| compound | system | theory | remark | 1σ of the O K-edge XANES centroid (N = 32 sites) [eV] | centre of gravity of the oxygen K-edge absorption spectrum over 528–548 eV, with 1 eV broadening and calibration to the measured peak of ZnO, averaged across the 8 sites with 2 Ga as bonded neighbours [eV] | spectral centroid E_c of the O K-edge absorption over 528–548 eV at 1 eV broadening, calibrated using the measured ZnO peak and averaged over the 5 sites with 1 Ga + 1 Zn coordination [eV] | spectral centroid E_c of the O K-edge absorption over 528–548 eV at 1 eV broadening, calibrated using the measured ZnO peak and averaged over the 3 sites with 2 In + 1 Zn coordination [eV] | spectral centroid E_c of the O K-edge absorption over 528–548 eV at 1 eV broadening, calibrated using the measured ZnO peak and averaged over the 5 sites with 1 In + 1 Ga coordination [eV] | site-averaged O K-edge XANES centroid for O coordinated by 1 In + 1 Ga + 1 Zn (3 sites, range 528–548 eV, broadening 1 eV, aligned to the experimental ZnO peak) [eV] |
|---|---|---|---|---|---|---|---|---|---|
| amorphous indium gallium zinc oxide with an atomic ratio of In:Ga:Zn = 1:2:1 | hydroxyl's O at interstitial H (charge +1) | r²SCAN with a full core hole | such values missed their lab check; a learned potential made the glass; some sites include a lasting rearrangement of the glass | 0.25 | 539.50 | 539.49 | 539.14 | 539.62 | 539.55 |